Calculated properties

With r2SCAN meta-GGA, we obtain for Al3Cu2Ag2 [I4mm] (+0.5% (001) biaxial strain) a density of states within about 0.2 eV of the Fermi energy of 0.193 states/eV per atom, a total energy per atom referenced to zero strain of 0.217 meV/atom and an average in-plane stress (tensile positive) of 0.494 GPa.
With DFT (PBE), we obtain for Cu2Sr2SiGe [Pmm2] a density of states within about 0.2 eV of the Fermi energy of 0.569 states/eV per atom.